Computed values

rev-vdW-DF2 run on atomic C adsorbed on Al-terminated γ-TiAl(110) precovered with 17.5 Al per nm², periodic surface cell of 1.37 square nanometres finished: shortest C-Al distance (adsorbate C, surface Al) = 1.95 Å
RPBE ΔSCF on r²SCAN+rVV10 geometries run on adsorbate-free Ta (110) facet, C atom (in C4O4W; bonded to O and W) of the adsorbed product of the step W(CO)5* → W(CO)4* + CO* (earlier: W(CO)6 dissociates at its bond to CO), coverage = 0.81/nm2 (remark: its lab check passed, but had no case like this; the product may have lower forms) finished: C 1s core-level binding energy (CLBE, Fermi-level reference, aligned to one measured peak) = 285.27 eV
r²SCAN+rVV10 run on amorphous GeSe, reaction Ge-Se + HF → Ge-F + H-Se of one molecule with one Ge-Se bond, at one 2.4 Å bond picked as typical, with the attacked Ge bonded to 2 Se and 2 Ge, and the leaving Se to 2 Ge at an angle of 96° to the bond, before the molecule comes (remark: a learned potential made the glass) finished: Bader charge on the attacked Ge atom = 0.44 e, Bader charge of the leaving selenium = -0.52 e
LAK with a full core hole on r²SCAN geometries run on amorphous InGaZnO_x (In/Ga/Zn molar ratio 4/1/1), O atom (neighbours In at 2.03 Å (which has 5 O), In at 2.12 Å (5 O), In at 2.17 Å (5 O); 2.7 Å from the defect) at an O vacancy (charge 0; the missing O was bonded to 3 In; nearest metals In at 1.7 Å, In at 2.1 Å, In at 2.5 Å, In at 3.1 Å and In at 3.1 Å), spectral broadening 1 eV, measured ZnO peak used as the energy calibration standard (remark: not checked against measurements; a learned potential made the glass; it may ionize in a larger cell) finished: O K-edge absorption cross section at the 1st of 4 peaks = 0.87 Mb, absolute height of the 2nd of 4 peaks in the oxygen K-edge absorption spectrum = 0.70 Mb, σ_peak (O K-edge XAS, peak 3 of 4) = 0.70 Mb, O K-edge XAS peak cross-section (peak 4 of 4) = 0.47 Mb
HSE06 on r²SCAN+rVV10 geometries run on proton bound to O at the head-to-tail 90° domain wall on (011) in polar orthorhombic (Pca21) Hf0.5Zr0.5O2, a twin that exchanges b and c, by the operation (a,c,b), cations ordered in planes that alternate along a, charge +1, defect at (0.25, 0.75, 0.75) of the non-polar parent's cell, 3-fold O site, one defect per 75 Å² of wall (remark: not checked against measurements; the periodic cell distorts the wall's potential step; uncorrected for its images' field, which can attract the wall) finished: magnitude of ΔE between the domains on either side of the wall = 0.001 eV
r²SCAN-D4//ωB97X-D3(BJ) run on gas-phase protolysis Ru(dmpd)2 + HI → Ru(dmpd)I + Hdmpd, Hdmpd: 2,4-dimethyl-1,3-pentadiene, dmpd: 2,4-dimethylpentadienyl (remark: the same calculation in ωB97M-V missed its lab check on activation energies) finished: ΔH_TS (298 K, singlet, step 1 of 2, vs. separated reactants) = -6.6 kJ/mol
r²SCAN+rVV10 run on Pb_Ga defect in a free-standing GaSe monolayer (remark: not checked against measurements) finished: E_f(q=0) relative to fcc Pb and solid Ga = 1.91 eV
r²SCAN on r²SCAN+rVV10 geometries run on clean TiN(100), N atom (in C9H24N3Zr; bonded to 2 C and Zr) of the adsorbed product of the step Zr(NEtMe)4 → Zr(NEtMe)3* + NEtMe*, coverage = 0.86/nm2 (remark: the product may have lower forms; the hole is probably overscreened in this small cell) finished: Bader charge of N with the core hole (hole charge included) = -1.20 e, core-hole-induced increase in the adsorbate's Bader electron count (overestimates CT) = 0.75
harmonic transition-state theory on rev-vdW-DF2 run on the reaction PFO* → PO* + F* on Pt(111) (remark: this method missed its lab check on barriers) finished: decadic logarithm of the forward rate coefficient in s⁻¹ at 200 °C = 1.9, decadic logarithm of the forward rate coefficient in s⁻¹ at 300 °C = 3.9, decadic logarithm of the forward rate coefficient in s⁻¹ at 400 °C = 5.3, 300 °C reverse rate constant per site at unit coverages, log10(k/s⁻¹) = 10.3
PW6B95-D3(BJ)//ωB97X-D3(BJ) run on an intermediate of the gas-phase ligand exchange Ir(acac)(cod) + Al(CH3)3 → Ir(CH3)(cod) + Al(acac)(CH3)2, singlet, with both the old and the new bonds; acac: acetylacetonate, cod: 1,5-cyclooctadiene (remark: not checked against measurements) finished: 298 K enthalpy referenced to the isolated reactants = -98.1 kJ/mol
PBEsol ΔSCF on r²SCAN+rVV10 geometries run on bare (010) β-Ga2O3, Cl atom (bonded to 2 Ga of the surface) of reacted ZrCl4 (split into Cl3Zr (on Ga and O) and Cl (on Ga)), coverage = 0.73/nm2 (remark: not checked against measurements; the surface is metastable, as it has a lower form; other products may be lower) finished: Cl 2p3/2 BE shift (reference: Cl attached to Zr in ZrCl4 vapor) = -0.39 eV
HSE06 on r²SCAN+rVV10 geometries run on polar orthorhombic (Pca21) ZrO2 with Ga on 6.25% of the cation sites and compensating vacancies on 1.56% of the O sites, (001) film at -2% biaxial strain, one quasi-random Zr30Ga2O63 cell, uniform polarization reversal through the tetragonal structure finished: calculated band gap (at the transition state) = 5.1 eV
HSE06 on r²SCAN geometries run on amorphous InGaZnO4, O atom (bonded to 1 In, 2 Ga and 1 Zn; 3.38 Å from the defect) at an O vacancy with one H 4.1 Å away (charge -1; as H on metal; the missing O was bonded to 2 Ga and 1 Zn; the metals nearest to the vacant site are In at 2.0 Å, In at 2.1 Å, In at 2.4 Å, Ga at 2.8 Å and Ga at 3.5 Å) (remark: such values missed their lab check; a learned potential made the glass; it may ionize in a larger cell; metals trap two of the electrons, and in HSE06 such forms are almost never as stable as charge +1) finished: ¹⁷O quadrupole coupling constant (C_Q) = -2.28 MHz
r²SCAN+rVV10 run on initially clean Pd(111) after adsorption of 7.6 Br atoms per nm², in-plane supercell area: 0.79 nm2 (remark: a rebuilt layer, which a real surface needn't reach; its electronic state is in doubt; r2SCAN+rVV10's magnetism here may be an artefact) finished: q_Pd from Bader analysis before modification, averaged over surface Pd that will bond to 1 added Br = -0.04 e, mean net atomic charge (Bader) after modification, surface Pd with 1 added Br neighbors = 0.10 e, mean Pd–Pd back-bond length before modification, for back bonds that stay intact, surface Pd bonded to 1 of the added Br = 2.754 Å, avg. Pd-Pd back bond length, modified surface, intact bonds, surface Pd with 1 added Br = 2.762 Å
rev-vdW-DF2 run on Mo((CH3)3CN)2(N(CH3)2)2 adsorbed on Si-terminated tetragonal MoSi2(112) precovered with 4.8 H per nm², periodic surface cell of 1.65 square nanometres finished: shortest Mo-Si distance (adsorbate Mo, surface Si) = 2.83 Å, minimum Mo-Mo bond length between adsorbate and surface = 3.07 Å, shortest N-Si distance (adsorbate N, surface Si) = 1.76 Å, largest C-C bond length inside the adsorbate = 1.54 Å, largest Mo-N bond length inside the adsorbate = 2.47 Å, largest C-N bond length inside the adsorbate = 1.50 Å
transition-state theory with Eckart tunneling on PW6B95-D3(BJ)//ωB97X-D3(BJ) run on gas-phase reaction MoH2Cp2 + SiF(OSiH3)3 → MoH2CpF + Si(OSiH3)3(cyclo[CHCHCHCHCH]), second reactant: a molecular model of a fluoride; surface modeled: silica (remark: not checked against measurements) finished: log10 of the bimolecular rate constant in cm³/(molecule·s) at 100 °C (high-pressure limit) = -44.8, log10 of the bimolecular rate constant in cm³/(molecule·s) at 200 °C (high-pressure limit) = -38.8, log10 of the bimolecular rate constant in cm³/(molecule·s) at 300 °C (high-pressure limit) = -34.9, log10 of the bimolecular rate constant in cm³/(molecule·s) at 400 °C (high-pressure limit) = -32.2
DFT (r2SCAN) run on zinc blende GaN with Be on 12.5% of the cation sites and Ti on 12.5% of the cation sites, stress-free, one quasi-random Ga36Be6Ti6N48 cell (remark: not checked against measurements) finished: a-axis length = 4.451 Å
HSE06 on r²SCAN geometries run on BAs (F-43m) with Mg on 1.56% of the B sites (5.7×10²⁰ cm⁻³), periodic array of neutral dopants, at the undoped r2SCAN lattice, no spin-orbit coupling (remark: not checked against measurements) finished: spectral weight of the unfolded band at the Fermi surface = 61 %, Mg contribution to the band at the Fermi level = 2.5 %, projection of the pristine host band onto the atom the dopant replaces, at the Fermi surface = 0.7 %
PBEsol on HSE06 geometries run on diamond cubic Si (Fd-3m), Au on Si's site next to Se on Si's site, charge +2, spin 1/2, about Cs symmetry, nucleus: Si with 3 Si at 2.32 to 2.38 Å and 1 Au at 2.43 Å, 4.04 Å from the atom with the most spin, mean of 2 alike finished: N↑ − N↓ in the atom's Voronoi cell = 0.062 electrons
r²SCAN+rVV10//rev-vdW-DF2 run on Si2H6 on Si-terminated tetragonal WSi2(112) with 12.9 preadsorbed O atoms per nm², periodic surface cell of 1.24 square nanometres (remark: the same calculation in rev-vdW-DF2 missed its lab check on clean surfaces; the surface itself rearranges; may include a further rebuilding of the surface; it binds differently on the clean surface) finished: weakening of adsorption relative to the clean surface (positive if weaker) = -0.28 eV
rev-vdW-DF2 run on one Pd atom filling a single Si vacancy 0.6 Å beneath the Co/Si-terminated (100) facet of CoSi (remark: this method missed its lab check on pure metals; the clean slab may be magnetic) finished: substitution energy E_sub (Pd on the Si site, elemental solid reference states) = 1.62 eV
DFT-PBEsol run on magnesium cluster (n = 3) on a bare monoclinic-phase HfO2(-111) substrate, most stable structure located, not reacted with the substrate (remark: the same calculation in r2SCAN+rVV10 missed its lab check) finished: formation energy per atom relative to the bulk metal = 0.59 eV, mean adsorption energy per atom relative to free atoms (positive = exothermic) = 1.12 eV
r²SCAN molecular dynamics run on clean Al(110) + 6.7 F/nm², recoil ejection of F from the surface, outermost F atom with 1 F-Al bond to the surface, recoil along the outward surface normal, 0.90 nm² cell, 0 K (remark: this method missed its lab check on differences between elements' cohesive energies) finished: recoil energy at the ejection threshold = 8.10 eV, ratio of threshold recoil energy to frozen-atom removal energy = 1.12
optB88-vdW//rev-vdW-DF2 run on reaction Cu(hfac)2* → Cu(CF3C(O)CC(CF3)O)(hfac)* + H* on Al-terminated θ-CuAl2(001) precovered with 1.6 CH3CH(CH2)CH3 per nm², 1.83 nm² cell, hfac: hexafluoroacetylacetonate (remark: the same calculation in rev-vdW-DF2 missed its lab check on clean surfaces' barriers; the surface itself rearranges; an adsorbed state may be short-lived; it may split as it lands; the layer has a lower arrangement that the search missed; the layer rearranges into a lower form than its reference) finished: activation energy (E_a) relative to the adsorbed reactant state = 2.17 eV
RPBE ΔSCF on r²SCAN+rVV10 geometries run on bare Mo(110), F atom (bonded to Si, and to Mo of the surface) of intact adsorbed SiF2, coverage 0.89 per nm² (remark: its lab check passed, but had no case like this) finished: F 1s core-level binding energy (CLBE, Fermi-level reference, aligned to one measured peak) = 685.20 eV
transition-state theory with Eckart tunneling on PBE0-D3(BJ)//ωB97X-D3(BJ) run on reaction of Ta(CH3O)(CH3)2Cl2 with CH3OH to form Ta(CH3O)2(CH3)Cl2 and CH4 in the gas phase (remark: the same calculation in ωB97M-V missed its lab check on rates) finished: log10 of the bimolecular rate constant in cm³/(molecule·s) at 100 °C (high-pressure limit) = -17.6, log10 of the bimolecular rate constant in cm³/(molecule·s) at 200 °C (high-pressure limit) = -17.2, log10 of the bimolecular rate constant in cm³/(molecule·s) at 300 °C (high-pressure limit) = -16.8, log10 of the bimolecular rate constant in cm³/(molecule·s) at 400 °C (high-pressure limit) = -16.5
DD-r²SCAN run on 4H-silicon carbide, O_C–Ti_Si complex, most favourable atomic arrangement for each defect charge (remark: not checked against measurements) finished: lowest diagonal component of the elastic dipole tensor in its principal axes, for charge state +1 and a Fermi level at the valence band edge (positive if it swells the crystal) = -4.2 eV, P_2 (principal elastic dipole components ordered P_1 ≤ P_2 ≤ P_3, positive = expansive), q = +1, E_F = E_VBM = 8.3 eV, largest principal value of the elastic dipole tensor in charge state +1 with the Fermi level at the VBM (positive for lattice expansion) = 13.0 eV
DFT (r2SCAN) run on amorphous Ga-Zn-O with Ga:Zn = 5:1, O atom (bonded to 2 Ga and 1 Zn; 3.76 Å from the defect) at an O vacancy holding one H (charge +1; as H on metal; the missing O was bonded to 2 Ga and 1 Zn; nearest metals Ga at 1.6 Å, Zn at 2.3 Å, Ga at 2.8 Å, Ga at 2.8 Å and Ga at 3.2 Å) (remark: such values missed their lab check; a learned potential made the glass) finished: ¹⁷O quadrupole coupling constant (C_Q) = 4.70 MHz, asymmetry parameter η of the electric field gradient tensor = 0.21
DFT (r2SCAN) run on α-Ga2O3:F (R-3c) with 1.04% of O replaced by F (6.5 × 10^20 cm^-3), periodic dopants in charge state q = 0, undoped lattice parameters from r2SCAN (remark: not checked against measurements) finished: spin-orbit correction to the Fermi energy measured from the conduction band minimum of the undoped host with rigid bands at the same electron density = 0.000 eV
rev-vdW-DF2 with HSE06 band edges run on ordered Ga0.5Al0.5Sb (P-4m2), As_Ga center, ordered compound, μ_i set to the pure elements (remark: not checked against measurements) finished: defect formation enthalpy with the Fermi energy at midgap = 1.44 eV, energetically most favorable charge state, Fermi level halfway between VBM and CBM = 0.00 e
r²SCAN+rVV10//rev-vdW-DF2 run on reaction Ni(CH2CHCH2)2(g) + 3 [Al(CH3)2Cl]2(g) → NiAl(s) + 2 Al(CH2CHCH2)(CH3)2(g) + 3 Al(CH3)Cl2(g) + 5 CH3(g) (remark: this method missed its lab check, putting depositions too far uphill) finished: electronic contribution to the reaction energy = 10.72 eV, reaction free energy at 200 °C with each gas at 1 bar = 5.57 eV, reaction free energy at 300 °C with each gas at 1 bar = 4.63 eV, reaction free energy at 400 °C with each gas at 1 bar = 3.70 eV
HSE06 on r²SCAN geometries run on amorphous In-Ga-Zn oxide (In:Ga:Zn = 5:1:3), O atom (bonded to 1 In, 1 Ga and 2 Zn; 2.61 Å from the defect) at an O vacancy holding two H (charge +2; as one H on metal and a hydroxyl; the missing O was bonded to 2 In and 2 Zn; nearest metals In at 1.9 Å, Zn at 2.1 Å, Zn at 2.2 Å, In at 2.6 Å and Zn at 3.7 Å) (remark: such values missed their lab check; a learned potential made the glass) finished: ¹⁷O quadrupole coupling constant (C_Q) = 2.91 MHz